DFT results

HfNSTi in P6_3mc
functional: rev-vdW-DF2
D(E) averaged from about 0.2 eV below to about 0.2 eV above EF: 0.444 states/eV per atom

Rh4W in I4/m
functional: rMS-RPBEl
D(E) averaged from about 0.2 eV below to about 0.2 eV above EF: 1.113 states/eV per atom

Ge2Sn in Imm2
functional: r²SCAN
D(E) averaged from about 0.2 eV below to about 0.2 eV above EF: 0.018 states/eV per atom

AlCuNi2 in I4/mmm
functional: HSE06
D(E) averaged from about 0.2 eV below to about 0.2 eV above EF: 0.212 states/eV per atom
mean Fermi velocity ⟨vF⟩: 10.25 10⁵ m/s
isotropic shear modulus μ (Hill approximation): 77.32 GPa
modulus of elasticity (Hill average): 202.1 GPa
elastic modulus C11: 262.9 GPa
elastic modulus C12: 104.2 GPa

ordered Ga0.25Al0.75P0.25Sb0.75 in R3m
functional: OFR2
D(E) averaged from about 0.2 eV below to about 0.2 eV above EF: 0.036 states/eV per atom

Ti5W in P4/mmm
functional: optB86b-vdW
D(E) averaged from about 0.2 eV below to about 0.2 eV above EF: 1.999 states/eV per atom

AlBaMgSn2 in I-4m2, shear strain of +1.5% between the [001] and [100] directions
functional: LDA
D(E) averaged from about 0.2 eV below to about 0.2 eV above EF: 0.410 states/eV per atom

Rh2W in Cmcm
functional: AM05
D(E) averaged from about 0.2 eV below to about 0.2 eV above EF: 0.642 states/eV per atom

AlGaHf in P4/nmm
functional: PBEsol
D(E) averaged from about 0.2 eV below to about 0.2 eV above EF: 0.382 states/eV per atom
isotropic shear modulus μ (Hill approximation): 53.54 GPa
modulus of elasticity (Hill average): 139.7 GPa
elastic modulus C11: 191.7 GPa
elastic modulus C12: 118.0 GPa
elastic modulus C13: 51.92 GPa

D022 VAl3 in I4/mmm
functional: OFR2
D(E) averaged from about 0.2 eV below to about 0.2 eV above EF: 0.223 states/eV per atom
mean Fermi velocity ⟨vF⟩: 2.005 10⁵ m/s

LaPdMnGe2 in I-4m2, +2% biaxial strain in the (110) plane
functional: r2SCAN+rVV10
D(E) averaged from about 0.2 eV below to about 0.2 eV above EF: 0.311 states/eV per atom
electron spin polarization in an energy window around EF: 11.40 %
largest atomic spin magnetic moment: 4.011 μB
strain energy: 8.098 meV atom⁻¹
average in-plane normal stress (+ tensile, − compressive): 3.310 GPa

Pt2Sc3 in P-3m1
functional: rev-vdW-DF2
D(E) averaged from about 0.2 eV below to about 0.2 eV above EF: 0.552 states/eV per atom